Computed values

| crystal | space group | system | method | remark | isotropic hyperfine parameter a for ²⁷Al [MHz] | b(²⁷Al) = (A_∥ − A_iso)/2 [MHz] |
|---|---|---|---|---|---|---|
| wurtzite aluminum nitride | - | point defect Ge_N, charge +2, spin 3/2, about C3v symmetry, nucleus: Al with 4 N at 1.86 to 2.11 Å, 1 Ge at 2.44 Å and 3 Al at 2.61 Å, 2.44 Å from the atom with the most spin | HSE | the isotropic part lacks core polarization | -14.5 | 2.99 |
| alpha-Al2O3 | R-3c | interstitial W, charge +1, spin 1/2, about Ci symmetry, nucleus: Al with 6 O at 1.83 to 1.98 Å, 3.69 Å from the atom with the most spin, mean of 2 alike | r2SCAN on HSE06 geometries | the isotropic part lacks core polarization | 2.97 | 0.54 |